Simulation summary

We ran DFT-r2SCAN on a (0001)-oriented W4TiC5 surface in R-3m and found that its surface energy γ is 4.27 J m-2. When a (001)-oriented scandium digermanate surface in P41212 is calculated with DFT-r2SCAN, the surface energy γ is 1.22 J m-2.